First-principles data

hybrid DFT (HSE06) run on Hf2TiO5 (space group Cmc21, No. 36), at 4 gigapascals finished: largest spin moment on one atom = 1.371 μB
DFT (r2SCAN) run on Tl2MnAlF7 (space group Imma, No. 74) finished: largest spin moment on one atom = 4.640 μB
PBEsol+SOC run on TlAgMnSnI6 (space group R3, No. 146) finished: largest spin moment on one atom = 4.327 μB, largest orbital moment on one atom, in size = 0.028 μB
MGGAC run on Ca2MnSe3 (space group Cmcm), spins alternating (001) planes finished: largest spin moment on one atom = 4.363 μB
OFR2 run on C12H11Cl3CoN6 (space group P-1), at 2 GPa finished: largest spin moment on one atom = 2.459 μB
DFT (r2SCAN) run on FeTeMoO6 (space group P21212) (remark: not the ground state) finished: largest spin moment on one atom = 3.543 μB
TM run on Ag2CoI4 (space group P-42m, No. 111), parallel magnetic moments finished: largest spin moment on one atom = 2.393 μB
rVV10 run on C4H12Br2CuN20 (space group P4nc, No. 104) (remark: doubtful: two programs disagree under rVV10) finished: largest spin moment on one atom = 0.631 μB